Q: What does GGA-PBEsol give for the (11-20) surface of FeCo3Pd2 [P3m1] (3.9 Å film)?
A: The density of states within about 0.2 eV of the Fermi level is 1.241 states/eV per atom and the largest spin moment on one atom is 2.997 μB.

Q: What does r²SCAN give for Pt3Ag5(110) [P4/mmm, tetragonal] (thickness t = 7.9 Å)?
A: The density of states within about 0.2 eV of the Fermi level is 0.602 states/eV per atom.

Task: estimate the r2SCAN+SOC result for a Mg_{Zn} center in La2PdZn [P21/m, monoclinic] (1 of 8 replaced) (remark: doubtful: it includes the strain energy of another functional's geometry).
Answer: substitution energy 0.81 eV

Task: estimate the mBEEF result for Sr2Ni3 [Cmce, orthorhombic] (remark: doubtful: it includes the strain energy of another functional's geometry).
Answer: formation energy 0.03 eV/atom

Task: estimate the r2SCAN+SOC result for SrLaIr2Ge4 [Amm2, orthorhombic] (remark: doubtful: it includes the strain energy of another functional's geometry).
Answer: formation energy -0.76 eV/atom

Q: What does LDA give for Pt substituting for Ag in AuAg2 [I4/mmm] (1 in 18) (remark: doubtful)?
A: The density of states within about 0.4 eV of the Fermi level is 0.245 states/eV per atom.

Q: What does r²SCAN give for NiAgCu2Al6(11-20) [P3m1, trigonal] (thickness t = 8.3 Å)?
A: The work function is 4.68 eV.

Task: estimate the GGA-PBEsol result for a He_{i} (q = 0) center in Na3MoO3F3 [R3, rhombohedral] (vs. pure elements, 30 atoms/cell).
Answer: formation energy 0.39 eV